Calculated properties

Crystal, Space group, System, Method, Result
FeMn2O3, #164, -, RPBE, DOS within ~0.4 eV of EF 0.364 states/eV per atom; maximum atom-resolved spin moment 4.426 μB
BiCs3SbBr9, #156, [11-20]–[1-100] shear strain: +2.25%, AM05, electron effective mass 0.37 m_e